DFT results

r2SCAN gives the Ni4ScMg3 (110) surface (P4/mmm) (thickness t = 6.5 Å) a near-Fermi-level density of states (DOS, window half-width ≈ 0.2 eV) of 0.560 states/eV per atom.